Relaxed structures from a DFT study of Ir on Ag's site at the 1/2⟨110⟩ edge dislocation in Ag (Fm-3m)

They can include metastable forms and reference structures, such as a clean host or a free molecule. Learned potentials proposed many of the starting structures, and made any amorphous part.

The defect in the dipole's cell (Ag743Ir), relaxed in PBEsol with the first 500 atoms held:
744
Lattice="44.7243 0 0 0.0742 28.0606 2.4825 0 0 9.93" pbc="T T T"
Ag 2.851 1.278 0.74
Ag 5.831 1.37 0.713
Ag 8.823 1.406 0.7
Ag 11.834 1.407 0.698
Ag 14.84 1.382 0.706
Ag 21.371 8.113 0.733
Ag 38.652 0.923 0.821
Ag 41.619 1.02 0.801
Ag 44.594 1.149 0.772
Ag 2.205 8.219 0.763
Ag 18.615 8.267 0.823
Ag 4.942 8.344 0.886
Ag 15.89 8.344 0.969
Ag 7.666 8.354 1.034
Ag 10.408 8.318 1.119
Ag 13.159 8.323 1.093
Ag 7.291 3.689 1.427
Ag 10.323 3.689 1.405
Ag 13.361 3.683 1.412
Ag 16.388 3.652 1.448
Ag 1.283 3.509 1.516
Ag 19.396 3.549 1.497
Ag 4.277 3.631 1.471
Ag 28.517 10.221 1.529
Ag 31.339 10.193 1.513
Ag 34.165 10.188 1.512
Ag 36.99 10.206 1.524
Ag 39.812 10.262 1.542
Ag 34.188 3.17 1.587
Ag 37.128 3.201 1.586
Ag 40.073 3.27 1.574
Ag 43.03 3.377 1.551
Ag 25.702 10.288 1.553
Ag 22.903 10.407 1.585
Ag 42.62 10.367 1.566
Ag 0.684 10.513 1.605
Ag 20.121 10.562 1.635
Ag 39.712 17.345 1.584
Ag 3.462 10.659 1.667
Ag 6.243 10.733 1.748
Ag 17.342 10.686 1.708
Ag 42.49 17.479 1.653
Ag 0.55 17.631 1.697
Ag 3.353 17.748 1.724
Ag 6.171 17.817 1.743
Ag 14.646 17.824 1.748
Ag 9.02 10.729 1.817
Ag 11.79 10.718 1.832
Ag 14.562 10.723 1.789
Ag 8.997 17.844 1.758
Ag 11.822 17.844 1.761
Ag 8.808 5.973 2.09
Ag 11.844 5.965 2.076
Ag 14.892 5.957 2.115
Ag 17.975 5.896 2.209
Ag 5.738 5.956 2.161
Ag 41.464 5.625 2.344
Ag 23.972 5.651 2.331
Ag 44.409 5.737 2.311
Ag 21.005 5.773 2.288
Ag 2.676 5.865 2.253
Ag 38.246 19.675 2.345
Ag 29.819 5.511 2.363
Ag 32.726 5.492 2.366
Ag 35.631 5.503 2.367
Ag 38.542 5.545 2.361
Ag 26.904 5.562 2.354
Ag 35.565 12.558 2.35
Ag 38.371 12.588 2.378
Ag 41.173 12.672 2.41
Ag 43.964 12.809 2.443
Ag 7.437 27.154 2.445
Ag 10.408 27.176 2.444
Ag 13.383 27.163 2.445
Ag 2.026 12.96 2.481
Ag 18.78 12.996 2.5
Ag 4.818 13.067 2.527
Ag 40.976 19.775 2.482
Ag 40.269 26.726 2.541
Ag 43.249 26.849 2.509
Ag 1.503 26.981 2.479
Ag 4.472 27.089 2.455
Ag 7.614 13.105 2.576
Ag 10.404 13.104 2.605
Ag 13.193 13.098 2.594
Ag 15.985 13.076 2.55
Ag 43.745 19.926 2.555
Ag 1.839 20.052 2.575
Ag 4.688 20.14 2.578
Ag 7.549 20.188 2.581
Ag 10.413 20.203 2.584
Ag 13.275 20.193 2.583
Ag 37.287 26.649 2.564
Ag 1.36 1.215 3.238
Ag 4.34 1.331 3.207
Ag 7.325 1.394 3.187
Ag 10.328 1.41 3.181
Ag 13.339 1.399 3.183
Ag 16.335 1.353 3.197
Ag 31.307 7.837 3.17
Ag 34.17 7.833 3.171
Ag 25.595 7.933 3.179
Ag 28.447 7.867 3.174
Ag 37.033 7.854 3.174
Ag 39.893 7.911 3.177
Ag 22.768 8.042 3.195
Ag 42.737 8.008 3.181
Ag 0.821 8.142 3.21
Ag 36.953 14.933 3.188
Ag 39.749 14.986 3.238
Ag 37.169 0.891 3.308
Ag 40.134 0.966 3.295
Ag 43.105 1.082 3.269
Ag 19.987 8.192 3.252
Ag 3.578 8.291 3.299
Ag 42.539 15.107 3.282
Ag 0.601 15.26 3.319
Ag 17.251 8.322 3.375
Ag 6.304 8.363 3.445
Ag 3.395 15.386 3.351
Ag 6.198 15.457 3.383
Ag 9.004 15.478 3.409
Ag 11.808 15.476 3.415
Ag 14.612 15.46 3.395
Ag 0.195 22.325 3.434
Ag 3.134 22.431 3.405
Ag 6.052 22.502 3.391
Ag 8.961 22.537 3.387
Ag 11.866 22.54 3.388
Ag 14.774 22.515 3.392
Ag 14.527 8.338 3.522
Ag 41.941 22.197 3.485
Ag 9.034 8.334 3.572
Ag 11.785 8.315 3.603
Ag 38.895 22.092 3.571
Ag 5.781 3.67 3.93
Ag 8.806 3.692 3.894
Ag 11.843 3.686 3.887
Ag 14.876 3.675 3.91
Ag 41.549 3.32 4.047
Ag 44.516 3.442 4.017
Ag 2.778 3.575 3.977
Ag 17.894 3.609 3.955
Ag 27.108 10.249 4.022
Ag 29.928 10.204 4.002
Ag 32.752 10.188 3.993
Ag 35.578 10.193 3.999
Ag 38.402 10.228 4.015
Ag 24.3 10.341 4.05
Ag 41.218 10.309 4.035
Ag 38.321 17.31 4.025
Ag 35.658 3.181 4.069
Ag 38.599 3.23 4.064
Ag 44.016 10.436 4.065
Ag 21.511 10.482 4.09
Ag 2.073 10.59 4.115
Ag 41.101 17.405 4.104
Ag 18.733 10.634 4.151
Ag 4.852 10.708 4.189
Ag 15.952 10.715 4.233
Ag 43.88 17.557 4.16
Ag 1.949 17.695 4.195
Ag 4.76 17.789 4.216
Ag 7.584 17.835 4.234
Ag 10.41 17.846 4.244
Ag 13.234 17.837 4.239
Ag 43.327 24.556 4.23
Ag 1.575 24.684 4.197
Ag 4.529 24.784 4.176
Ag 7.472 24.844 4.168
Ag 10.412 24.866 4.168
Ag 13.353 24.854 4.169
Ag 7.633 10.738 4.27
Ag 10.406 10.721 4.314
Ag 13.175 10.72 4.3
Ag 40.337 24.427 4.273
Ag 16.433 5.937 4.64
Ag 7.278 5.972 4.6
Ag 10.327 5.968 4.559
Ag 13.363 5.963 4.571
Ag 19.499 5.839 4.736
Ag 4.199 5.92 4.693
Ag 28.363 5.532 4.842
Ag 31.273 5.498 4.847
Ag 34.178 5.494 4.849
Ag 37.086 5.52 4.848
Ag 25.441 5.602 4.827
Ag 40.001 5.581 4.837
Ag 22.495 5.708 4.795
Ag 42.932 5.678 4.812
Ag 1.173 5.801 4.769
Ag 34.163 12.555 4.823
Ag 36.968 12.568 4.845
Ag 39.773 12.623 4.877
Ag 42.57 12.736 4.909
Ag 0.633 12.886 4.944
Ag 39.609 19.711 4.902
Ag 2.988 27.04 4.948
Ag 5.954 27.127 4.931
Ag 14.869 27.143 4.93
Ag 8.922 27.17 4.926
Ag 11.896 27.174 4.927
Ag 3.421 13.022 4.986
Ag 17.383 13.045 5.007
Ag 6.216 13.094 5.035
Ag 42.354 19.851 5.01
Ag 38.779 26.68 5.037
Ag 41.759 26.784 5.008
Ag 44.739 26.916 4.976
Ag 9.01 13.107 5.078
Ag 11.798 13.101 5.087
Ag 14.588 13.092 5.058
Ag 0.425 19.994 5.052
Ag 3.261 20.101 5.06
Ag 6.118 20.168 5.062
Ag 8.981 20.199 5.065
Ag 11.844 20.201 5.067
Ag 14.705 20.178 5.064
Ag 44.594 1.149 5.736
Ag 2.851 1.278 5.705
Ag 5.831 1.37 5.678
Ag 8.823 1.406 5.665
Ag 11.834 1.407 5.663
Ag 14.84 1.382 5.671
Ag 29.877 7.848 5.654
Ag 32.739 7.832 5.652
Ag 35.602 7.84 5.655
Ag 27.019 7.895 5.659
Ag 38.464 7.878 5.658
Ag 24.177 7.982 5.667
Ag 41.318 7.954 5.66
Ag 21.371 8.113 5.698
Ag 44.147 8.07 5.673
Ag 2.206 8.219 5.728
Ag 38.352 14.95 5.695
Ag 41.145 15.039 5.744
Ag 38.651 0.923 5.786
Ag 41.619 1.02 5.766
Ag 18.615 8.267 5.788
Ag 43.932 15.184 5.784
Ag 1.997 15.329 5.818
Ag 4.796 15.429 5.849
Ag 4.942 8.344 5.851
Ag 15.89 8.344 5.934
Ag 16.013 15.44 5.86
Ag 7.601 15.472 5.88
Ag 10.407 15.479 5.898
Ag 13.21 15.471 5.89
Ag 43.437 22.262 5.939
Ag 1.668 22.382 5.9
Ag 4.594 22.471 5.879
Ag 7.507 22.523 5.871
Ag 10.414 22.542 5.87
Ag 13.32 22.531 5.872
Ag 7.666 8.354 5.999
Ag 40.428 22.137 6.005
Ag 10.408 8.318 6.084
Ag 13.159 8.323 6.058
Ag 4.277 3.631 6.436
Ag 7.291 3.689 6.392
Ag 10.324 3.689 6.37
Ag 13.361 3.683 6.378
Ag 16.388 3.652 6.413
Ag 40.073 3.27 6.54
Ag 43.03 3.377 6.516
Ag 1.283 3.509 6.481
Ag 19.396 3.549 6.462
Ag 28.517 10.221 6.494
Ag 31.34 10.193 6.478
Ag 34.165 10.188 6.477
Ag 36.99 10.206 6.489
Ag 25.702 10.289 6.518
Ag 39.812 10.262 6.507
Ag 42.62 10.367 6.531
Ag 39.712 17.345 6.549
Ag 34.188 3.17 6.552
Ag 37.128 3.201 6.55
Ag 22.903 10.407 6.55
Ag 0.684 10.512 6.57
Ag 20.121 10.562 6.6
Ag 3.462 10.659 6.632
Ag 42.49 17.479 6.618
Ag 8.942 24.859 6.65
Ag 6.243 10.733 6.713
Ag 17.343 10.687 6.673
Ag 0.55 17.631 6.662
Ag 3.353 17.748 6.689
Ag 6.171 17.817 6.708
Ag 8.997 17.844 6.723
Ag 11.822 17.844 6.725
Ag 14.646 17.824 6.713
Ag 41.834 24.489 6.733
Ag 0.092 24.622 6.695
Ag 3.054 24.738 6.667
Ag 6.001 24.819 6.653
Ag 14.825 24.834 6.654
Ag 11.883 24.864 6.651
Ag 9.02 10.73 6.781
Ag 11.79 10.718 6.797
Ag 14.563 10.723 6.754
Ag 38.835 24.379 6.779
Ag 11.843 5.965 7.041
Ag 5.738 5.956 7.126
Ag 8.807 5.973 7.055
Ag 14.893 5.957 7.08
Ag 2.676 5.865 7.218
Ag 17.974 5.896 7.174
Ag 29.819 5.511 7.328
Ag 32.726 5.492 7.331
Ag 35.631 5.503 7.332
Ag 38.542 5.546 7.326
Ag 26.904 5.562 7.319
Ag 41.464 5.625 7.309
Ag 23.972 5.651 7.296
Ag 44.409 5.737 7.276
Ag 21.005 5.773 7.252
Ag 35.565 12.558 7.314
Ag 38.371 12.589 7.343
Ag 38.246 19.675 7.31
Ag 41.173 12.673 7.375
Ag 43.964 12.809 7.408
Ag 2.026 12.96 7.446
Ag 40.976 19.775 7.447
Ag 1.503 26.981 7.444
Ag 4.472 27.089 7.42
Ag 7.437 27.154 7.41
Ag 10.408 27.176 7.409
Ag 13.383 27.163 7.411
Ag 18.78 12.996 7.465
Ag 4.818 13.067 7.492
Ag 7.614 13.105 7.541
Ag 15.985 13.076 7.515
Ag 43.745 19.926 7.52
Ag 1.839 20.052 7.54
Ag 4.688 20.14 7.543
Ag 7.549 20.188 7.546
Ag 10.413 20.203 7.549
Ag 13.275 20.193 7.548
Ag 37.287 26.649 7.529
Ag 40.269 26.726 7.506
Ag 43.249 26.849 7.474
Ag 10.404 13.104 7.57
Ag 13.192 13.098 7.559
Ag 10.327 1.41 8.146
Ag 13.339 1.398 8.148
Ag 31.307 7.837 8.135
Ag 34.17 7.833 8.136
Ag 25.595 7.933 8.144
Ag 28.447 7.867 8.139
Ag 37.033 7.854 8.139
Ag 39.893 7.911 8.141
Ag 42.737 8.008 8.146
Ag 43.105 1.082 8.234
Ag 1.36 1.215 8.203
Ag 4.34 1.331 8.172
Ag 7.325 1.394 8.152
Ag 16.335 1.353 8.162
Ag 22.768 8.043 8.16
Ag 0.821 8.142 8.175
Ag 19.987 8.192 8.217
Ag 36.954 14.932 8.153
Ag 39.749 14.986 8.203
Ag 42.539 15.107 8.247
Ag 37.169 0.891 8.273
Ag 40.134 0.966 8.26
Ag 3.578 8.291 8.264
Ag 17.251 8.322 8.34
Ag 0.601 15.26 8.284
Ag 3.395 15.386 8.316
Ag 6.198 15.457 8.348
Ag 6.304 8.363 8.41
Ag 9.004 15.478 8.374
Ag 11.808 15.476 8.38
Ag 14.612 15.46 8.36
Ag 41.941 22.198 8.45
Ag 0.196 22.325 8.399
Ag 3.134 22.43 8.37
Ag 6.052 22.502 8.356
Ag 8.961 22.537 8.352
Ag 11.866 22.54 8.353
Ag 14.774 22.515 8.357
Ag 9.034 8.333 8.537
Ag 14.527 8.338 8.487
Ag 38.895 22.092 8.536
Ag 11.785 8.315 8.568
Ag 2.778 3.575 8.942
Ag 17.894 3.609 8.92
Ag 5.782 3.67 8.895
Ag 8.805 3.692 8.86
Ag 11.843 3.686 8.852
Ag 14.877 3.675 8.874
Ag 35.658 3.181 9.034
Ag 38.599 3.23 9.029
Ag 41.55 3.319 9.012
Ag 44.516 3.442 8.982
Ag 27.108 10.249 8.987
Ag 29.928 10.204 8.967
Ag 32.752 10.188 8.958
Ag 35.578 10.193 8.964
Ag 38.402 10.228 8.98
Ag 24.3 10.341 9.015
Ag 41.218 10.309 9
Ag 44.016 10.436 9.03
Ag 38.321 17.309 8.989
Ag 21.51 10.483 9.055
Ag 2.073 10.59 9.08
Ag 18.732 10.634 9.116
Ag 41.101 17.405 9.068
Ag 43.88 17.557 9.124
Ag 4.529 24.783 9.141
Ag 7.472 24.844 9.133
Ag 10.413 24.866 9.133
Ag 13.353 24.854 9.134
Ag 4.852 10.708 9.154
Ag 7.633 10.737 9.235
Ag 15.952 10.715 9.198
Ag 1.949 17.695 9.159
Ag 4.761 17.789 9.18
Ag 7.584 17.835 9.198
Ag 10.41 17.847 9.208
Ag 13.234 17.837 9.203
Ag 40.337 24.427 9.238
Ag 43.327 24.556 9.195
Ag 1.575 24.684 9.162
Ag 10.405 10.721 9.279
Ag 13.175 10.721 9.265
Ag 10.328 5.968 9.524
Ag 13.363 5.963 9.535
Ag 16.434 5.937 9.606
Ag 7.278 5.973 9.566
Ag 1.173 5.801 9.734
Ag 19.5 5.839 9.701
Ag 4.199 5.92 9.658
Ag 28.363 5.532 9.807
Ag 31.273 5.498 9.812
Ag 34.178 5.494 9.814
Ag 37.086 5.52 9.813
Ag 25.441 5.602 9.792
Ag 40.001 5.581 9.802
Ag 22.495 5.708 9.76
Ag 42.932 5.678 9.777
Ag 34.163 12.555 9.788
Ag 36.968 12.568 9.81
Ag 39.773 12.623 9.842
Ag 42.57 12.736 9.874
Ag 0.633 12.886 9.909
Ag 39.609 19.711 9.866
Ag 44.739 26.916 9.94
Ag 2.988 27.04 9.912
Ag 5.954 27.127 9.895
Ag 14.869 27.143 9.894
Ag 8.921 27.17 9.89
Ag 11.896 27.174 9.892
Ag 3.421 13.022 9.951
Ag 17.383 13.045 9.972
Ag 6.216 13.094 10
Ag 9.01 13.106 10.043
Ag 14.588 13.092 10.023
Ag 42.354 19.851 9.974
Ag 0.425 19.994 10.016
Ag 3.261 20.101 10.024
Ag 6.118 20.168 10.026
Ag 8.981 20.199 10.029
Ag 11.844 20.201 10.031
Ag 14.705 20.178 10.028
Ag 38.779 26.68 10.001
Ag 41.759 26.784 9.972
Ag 11.798 13.101 10.052
Ag 29.877 7.848 10.619
Ag 32.739 7.832 10.617
Ag 35.602 7.84 10.62
Ag 27.019 7.895 10.624
Ag 38.464 7.878 10.623
Ag 24.177 7.982 10.632
Ag 41.318 7.954 10.625
Ag 44.147 8.07 10.638
Ag 38.352 14.95 10.66
Ag 41.145 15.039 10.708
Ag 43.932 15.184 10.748
Ag 1.997 15.329 10.782
Ag 4.796 15.429 10.813
Ag 16.014 15.439 10.824
Ag 7.601 15.472 10.844
Ag 4.595 22.471 10.843
Ag 7.507 22.523 10.835
Ag 10.414 22.542 10.834
Ag 13.32 22.531 10.836
Ag 10.406 15.479 10.862
Ag 13.21 15.471 10.854
Ag 43.437 22.262 10.903
Ag 1.668 22.382 10.864
Ag 40.428 22.137 10.969
Ag 3.054 24.739 11.631
Ag 6.002 24.819 11.617
Ag 14.825 24.834 11.618
Ag 8.943 24.859 11.614
Ag 11.883 24.864 11.615
Ag 38.835 24.379 11.743
Ag 41.834 24.489 11.697
Ag 0.092 24.622 11.659
Ag 17.827 1.309 0.728
Ag 26.765 0.945 0.818
Ag 29.734 0.877 0.827
Ag 32.71 0.855 0.827
Ag 35.683 0.868 0.826
Ag 23.793 1.053 0.795
Ag 20.81 1.187 0.762
Ag 22.383 3.413 1.539
Ag 28.304 3.214 1.582
Ag 31.247 3.173 1.585
Ag 25.352 3.295 1.568
Ag 25.84 17.388 1.589
Ag 23.066 17.53 1.657
Ag 20.274 17.666 1.698
Ag 17.467 17.77 1.726
Ag 32.78 19.72 2.148
Ag 30.042 19.69 2.219
Ag 35.522 19.695 2.2
Ag 32.762 12.555 2.338
Ag 27.153 12.613 2.386
Ag 29.957 12.568 2.354
Ag 24.357 12.711 2.421
Ag 27.32 19.733 2.376
Ag 21.568 12.855 2.458
Ag 24.6 19.833 2.495
Ag 25.282 26.755 2.537
Ag 22.3 26.888 2.506
Ag 19.325 27.014 2.47
Ag 16.354 27.111 2.452
Ag 21.819 19.963 2.555
Ag 18.992 20.08 2.572
Ag 16.137 20.156 2.58
Ag 31.268 26.627 2.573
Ag 34.281 26.62 2.568
Ag 28.267 26.664 2.56
Ag 19.318 1.252 3.226
Ag 31.375 14.929 3.155
Ag 34.163 14.928 3.152
Ag 25.789 15.023 3.243
Ag 28.581 14.951 3.193
Ag 28.251 0.904 3.307
Ag 31.217 0.856 3.306
Ag 34.196 0.855 3.308
Ag 25.279 0.994 3.291
Ag 22.303 1.117 3.26
Ag 23.002 15.153 3.287
Ag 20.214 15.299 3.325
Ag 17.416 15.407 3.36
Ag 20.651 22.357 3.431
Ag 17.698 22.454 3.402
Ir 26.599 22.121 3.536
Ag 23.651 22.238 3.486
Ag 29.624 22.063 3.62
Ag 32.736 22.067 3.672
Ag 35.806 22.062 3.655
Ag 32.776 17.313 3.92
Ag 35.544 17.302 3.947
Ag 23.87 3.349 4.038
Ag 20.891 3.481 4.002
Ag 27.224 17.344 4.03
Ag 30.005 17.302 3.955
Ag 26.83 3.249 4.059
Ag 29.777 3.188 4.067
Ag 32.717 3.165 4.068
Ag 24.451 17.454 4.107
Ag 21.67 17.597 4.161
Ag 18.872 17.724 4.195
Ag 16.058 17.802 4.22
Ag 22.228 24.589 4.223
Ag 19.255 24.713 4.192
Ag 16.297 24.802 4.173
Ag 28.17 24.346 4.294
Ag 31.224 24.332 4.334
Ag 34.283 24.338 4.341
Ag 37.325 24.35 4.316
Ag 25.226 24.449 4.262
Ag 34.154 19.714 4.641
Ag 31.406 19.708 4.651
Ag 36.888 19.676 4.749
Ag 31.36 12.558 4.826
Ag 28.681 19.675 4.775
Ag 28.555 12.584 4.851
Ag 25.754 12.655 4.886
Ag 22.962 12.779 4.921
Ag 25.969 19.784 4.907
Ag 17.839 27.067 4.941
Ag 20.175 12.931 4.961
Ag 23.205 19.887 5.013
Ag 20.407 20.027 5.047
Ag 29.748 26.622 5.043
Ag 35.785 26.627 5.049
Ag 26.775 26.705 5.036
Ag 23.801 26.811 5
Ag 20.813 26.951 4.969
Ag 17.567 20.123 5.058
Ag 32.769 26.615 5.051
Ag 32.769 14.931 5.631
Ag 35.558 14.928 5.648
Ag 20.811 1.186 5.725
Ag 17.828 1.31 5.693
Ag 29.98 14.932 5.653
Ag 27.185 14.977 5.7
Ag 24.395 15.079 5.749
Ag 26.766 0.947 5.785
Ag 29.737 0.88 5.792
Ag 32.707 0.853 5.789
Ag 35.682 0.867 5.79
Ag 23.79 1.056 5.761
Ag 21.608 15.227 5.789
Ag 18.816 15.36 5.825
Ag 22.119 22.296 5.934
Ag 19.16 22.41 5.895
Ag 16.232 22.488 5.878
Ag 28.09 22.083 6.022
Ag 25.124 22.184 5.968
Ag 31.215 22.063 6.14
Ag 37.35 22.068 6.102
Ag 34.279 22.065 6.151
Ag 31.391 17.311 6.413
Ag 34.159 17.311 6.408
Ag 28.304 3.216 6.547
Ag 25.352 3.297 6.533
Ag 22.383 3.414 6.504
Ag 28.617 17.308 6.472
Ag 36.931 17.297 6.465
Ag 25.837 17.393 6.545
Ag 31.248 3.174 6.55
Ag 23.06 17.522 6.62
Ag 20.273 17.666 6.662
Ag 17.466 17.769 6.691
Ag 23.719 24.524 6.727
Ag 20.738 24.655 6.688
Ag 17.774 24.764 6.662
Ag 29.701 24.338 6.802
Ag 32.753 24.336 6.821
Ag 35.808 24.341 6.814
Ag 26.706 24.422 6.792
Ag 32.778 19.721 7.113
Ag 30.04 19.69 7.188
Ag 35.523 19.696 7.165
Ag 29.958 12.567 7.32
Ag 32.761 12.556 7.304
Ag 27.32 19.699 7.331
Ag 27.154 12.612 7.35
Ag 24.357 12.709 7.387
Ag 21.569 12.855 7.423
Ag 24.587 19.822 7.447
Ag 19.324 27.014 7.436
Ag 16.355 27.111 7.416
Ag 21.812 19.963 7.518
Ag 18.99 20.08 7.539
Ag 16.137 20.155 7.543
Ag 31.26 26.621 7.529
Ag 34.277 26.617 7.532
Ag 28.27 26.669 7.532
Ag 25.283 26.762 7.508
Ag 22.304 26.885 7.465
Ag 31.374 14.934 8.12
Ag 34.163 14.929 8.117
Ag 22.3 1.121 8.228
Ag 19.319 1.252 8.191
Ag 28.583 14.949 8.159
Ag 25.789 15.021 8.206
Ag 28.251 0.907 8.271
Ag 31.225 0.864 8.275
Ag 34.197 0.856 8.273
Ag 25.28 0.995 8.255
Ag 23.001 15.152 8.252
Ag 20.213 15.298 8.29
Ag 17.416 15.408 8.325
Ag 23.624 22.235 8.446
Ag 20.634 22.357 8.395
Ag 17.695 22.454 8.368
Ag 26.63 22.121 8.515
Ag 29.67 22.069 8.591
Ag 32.754 22.067 8.638
Ag 35.809 22.062 8.619
Ag 30.004 17.308 8.923
Ag 32.775 17.315 8.885
Ag 35.544 17.302 8.912
Ag 26.83 3.249 9.024
Ag 29.777 3.188 9.032
Ag 32.719 3.168 9.034
Ag 23.87 3.35 9.003
Ag 20.891 3.482 8.967
Ag 27.226 17.335 8.993
Ag 24.449 17.446 9.07
Ag 21.668 17.597 9.127
Ag 16.298 24.804 9.14
Ag 18.873 17.724 9.16
Ag 16.058 17.802 9.185
Ag 25.208 24.461 9.244
Ag 22.224 24.59 9.187
Ag 19.252 24.715 9.156
Ag 31.233 24.338 9.297
Ag 34.284 24.339 9.304
Ag 28.212 24.372 9.288
Ag 37.324 24.35 9.282
Ag 31.405 19.712 9.618
Ag 34.153 19.715 9.606
Ag 28.673 19.691 9.741
Ag 36.887 19.675 9.714
Ag 28.555 12.584 9.816
Ag 31.36 12.561 9.791
Ag 25.754 12.654 9.851
Ag 22.962 12.78 9.886
Ag 20.175 12.932 9.926
Ag 25.952 19.741 9.877
Ag 20.812 26.952 9.932
Ag 17.838 27.069 9.907
Ag 23.207 19.891 9.976
Ag 20.408 20.028 10.015
Ag 17.565 20.123 10.024
Ag 29.769 26.643 10.016
Ag 32.771 26.618 10.014
Ag 35.785 26.629 10.013
Ag 26.775 26.7 10.008
Ag 23.79 26.822 9.969
Ag 29.978 14.938 10.62
Ag 32.769 14.932 10.596
Ag 35.558 14.928 10.613
Ag 27.185 14.976 10.665
Ag 24.395 15.08 10.714
Ag 21.609 15.23 10.756
Ag 18.816 15.36 10.79
Ag 16.233 22.489 10.843
Ag 22.124 22.297 10.901
Ag 19.163 22.41 10.863
Ag 25.143 22.173 10.988
Ag 28.138 22.094 11.07
Ag 31.221 22.067 11.11
Ag 34.279 22.066 11.12
Ag 37.349 22.068 11.067
Ag 28.609 17.322 11.44
Ag 31.389 17.31 11.378
Ag 34.159 17.311 11.373
Ag 36.932 17.297 11.429
Ag 17.776 24.764 11.629
Ag 23.703 24.53 11.688
Ag 20.737 24.655 11.653
Ag 32.759 24.341 11.79
Ag 35.806 24.341 11.78
Ag 26.703 24.394 11.759
Ag 29.732 24.357 11.771
